{"compound": "Rh(CH₂CHCH₂)₃ on the (111) surface of rhodium precovered with 1.9 CH₂CHCH₂ species per nm²", "system": "in-plane cell area 1.57 nm²", "method": "rev-vdW-DF2", "shortest bond from adsorbate Rh to surface Rh [angstrom]": 2.98, "Rh–H bond distance in the adsorbate [angstrom]": 1.84}